First-principles data

We ran PBE+D3 on zirconium silicon sulfide (ZrSiS) (P4/nmm) (remark: the same as without the splitting, since it is a metal in PBE+D3) and found that its top Γ-point phonon frequency ν_max with the long-range dipole-dipole (LO-TO) correction is 366 cm-1.
When CdO (Fm-3m) is measured, the zone-centre LO phonon is 527 cm⁻¹ (cubic). When rock salt cadmium monoxide is calculated with GGA-PBE (remark: the same as without the splitting, since it is a metal in PBE), the top Γ-point phonon frequency ν_max with the long-range dipole-dipole (LO-TO) correction is 228 cm-1.